- Ru (space group P63/mmc), adsorbed atomic H on the (0001) surface, unreconstructed, with the A step (close-packed, with a square microfacet), on the vicinal (01-19) surface with terraces 10.5 Å wide on average, between A and B steps in turn, one H per 8.1 Å of step, with H at the step, in an fcc hollow, bonded to 1 Ru of the step's foot and 2 Ru of the terrace: DFT (PBEsol) vertical distance above the unrelaxed step edge -1.07 Å, lateral offset from the unrelaxed step edge toward the lower terrace 3.13 Å, shortest H-Ru interatomic distance 1.86 Å
- cubic copper (space group Fm-3m), tin impurity atom on the (111) facet, unreconstructed, with the B step (close-packed, with a triangular microfacet), on the vicinal (332) surface with terraces 11.7 Å wide, one Sn per 7.6 Å of step, with Sn attached to the step as an adatom: DFT (PBEsol) vertical distance above the unrelaxed step edge 0.11 Å, lateral offset from the unrelaxed step edge toward the lower terrace 2.24 Å, shortest Sn-Cu interatomic distance 2.63 Å